Computed values

| crystal | symmetry | system | functional | average outward displacement of the defect's nearest neighbors [Å] | maximum change in position of a host atom [Å] |
|---|---|---|---|---|---|
| Fe3PtPdNi3 | P4mm, #99 | neutral Ni on the Pt site, 32-atom supercell | r2SCAN meta-GGA | -0.049 | 0.052 |
| LiCa2RuO6 | P21/c, #14 | neutral Ca-site vacancy, 40-atom supercell | r2SCAN meta-GGA | 0.064 | 0.139 |